Computed values

* amorphous InGaZnO₄ with a low mass density of 4.75 g cm⁻³, In atom (with a share of the trapped electrons; neighbours O at 2.14, 2.14 and 2.18 Å; nearest metal In at 2.96 Å; 1.87 Å from the defect) at an O vacancy (charge 0; the missing O was bonded to 3 In; nearest metals In at 1.9 Å, In at 2.0 Å, In at 3.0 Å, Zn at 3.3 Å and In at 3.6 Å): LAK ΔSCF on r2SCAN geometries (remark: not checked against measurements; a learned potential made the glass) core-level In 3d binding-energy shift (relative to its element's mean in the defect-free film) -0.58 eV